Crystal, Space group, System, Method, Remark, Result
tetragonal RuSn2, I4/mcm, "Bi on the Ru site, sublattice concentration 1/8", LAK, doubtful: it includes the strain energy of another functional's geometry, substitutional energy 2.6 eV
La6CoTe2, P31m, "neutral La vacancy (14-fold site), 27-atom cell", PBEsol, -, DOS within ~0.4 eV of E_F 1.050 states/eV per atom
tetragonal AgCu5Zn4, P4/mmm, -, r2SCAN+SOC, doubtful: it includes the strain energy of another functional's geometry, E_form -0.1 eV per atom
BeCd2Zn5Te8, R3m, "neutral Te-on-Cd antisite (site 2 of 2), 48-atom cell", r2SCAN+D3(BJ), -, total spin magnetic moment of the cell 2 Bohr magnetons; largest atomic spin magnetic moment 0.679 Bohr magnetons
monoclinic La6SbBi5, C2/m, "(0 1 0) surface, 6.9 Å slab", HSE06, doubtful: it includes the strain energy of another functional's geometry, surface energy σ 1.0 J m-2
cubic TiPtCuAl, F-43m, "(1 1 0) surface, 8.6 Å slab", PBEsol, -, calculated electronic band gap 0.0 eV
rhombohedral InAlTe3, R3m, -, LDA, -, DOS within ~0.4 eV of E_F 0.372 states/eV per atom
hexagonal Nb4AlGeC2, P-6m2, "(11-20) surface, 7.9 Å slab", r2SCAN, -, DOS within ~0.2 eV of E_F 0.571 states/eV per atom
Mg2TiAu3, P4/mmm, "(110) surface, 4.5 Å film", HSE06, doubtful: it includes the strain energy of another functional's geometry, surface energy σ 1.1 J m-2
Y3Rh2In, P4/mmm, "(110) surface, 4.8 Å film", vdW-DF2, doubtful, DOS within ~0.2 eV of E_F 0.715 states/eV per atom
MgV4S8, F-43m, "(001) surface, 9.7 Å film", HISS, "doubtful: the cells may be in different spin or electronic states, so their differences needn't come from the stated change", calculated electronic band gap 1.5 eV
monoclinic BeGePAs, Cc, "Si on the P site, sublattice concentration 1/8", rev-vdW-DF2, doubtful: it includes the strain energy of another functional's geometry, substitutional energy 1.5 eV
orthorhombic copper zinc silicon sulfide (Cu2ZnSiS4), Pmn2_1, "W on the Si site, sublattice concentration 1/4", r2SCAN+D3(BJ), doubtful: it includes the strain energy of another functional's geometry, substitutional energy 2.1 eV
ZrCuSi, Pnma, -, r2SCAN+SOC, doubtful: it includes the strain energy of another functional's geometry, E_form -0.7 eV per atom
rhombohedral RbCrC2O6, R-3, "Si on the C site, sublattice concentration 1/8", r2SCAN+rVV10, -, substitutional energy -2.3 eV
cubic Zr6AuGa, Pm-3, "Zn on the Ga site, sublattice concentration 1/4", PBEsol, -, substitutional energy 0.9 eV
PdAl5, I4/mcm, "neutral N interstitial, 48-atom cell, Al-rich", HSE06, doubtful: it includes the strain energy of another functional's geometry, ΔE_f -1.4 eV
La4CuZn, P4/mmm, "Cd substituting for Cu, 1 in 4", PBEsol, -, DOS within ~0.4 eV of E_F 1.183 states/eV per atom
tetragonal Hf5Ru4In, P4/mmm, "(1 1 0) surface, 9.0 Å slab", HSE06, -, DOS within ~0.2 eV of E_F 0.466 states/eV per atom
orthorhombic CeAgSi2, Cmcm, "(0 0 1) surface, 8.3 Å slab", HSE06, -, DOS within ~0.2 eV of E_F 0.338 states/eV per atom; electron spin polarization in an energy window around E_F -2.36 %; largest atomic spin magnetic moment 0.985 Bohr magnetons
monoclinic Cd2MnNbO6, C2, -, HSE06, not the ground state, bulk modulus B_0 155 GPa
FeB-type titanium monosilicide, -, "(1 1 0) surface, 6.3 Å slab", r2SCAN, -, DOS within ~0.2 eV of E_F 0.704 states/eV per atom
cubic TiCu2Al, Fm-3m, "Ca on the Ti site, sublattice concentration 1/8", r2SCAN+SOC, -, DOS within ~0.4 eV of E_F 0.347 states/eV per atom
SrRh2Zn, -, "thin film exposing the (11-20) face, slab thickness of about 11 Å, indexed in the ordered cell, Rh atoms nearest the surface replaced with Ir", HSE06, -, DOS within ~0.2 eV of E_F 0.519 states/eV per atom